Calculated properties

Crystal	Space group	Method	Result
GaCuMgLa	F-43m	r2SCAN	imaginary part of the interband dielectric function at 3 eV 16; imaginary part of the interband dielectric function at 5 eV 7.6
Zn<sub>9</sub>Au<sub>4</sub>Ti<sub>11</sub>	Cmmm	r2SCAN	first-neighbor distance r(Zn–Zn) 2.70 Å; Ti–Au nearest-neighbor distance 2.73 Å; Ti–Zn nearest-neighbor distance 2.75 Å; Au–Zn nearest-neighbor distance 2.83 Å